Simulation summary

formula; case; theory; remark; ε(+2/+1) − E_VBM, Al0.25Ga0.75N [eV]
(V_N + 2H) defect near the interface of Si3N4 on the polar surfaces of Al0.25Ga0.75N; d = 1.2 Å into a-Si3N4 from the metal-polar (0001) Al0.25Ga0.75N interface (#1); HSE06; "one site in one model; a metastable level; the glass itself may hold the carrier; this method missed its lab check"; 0.94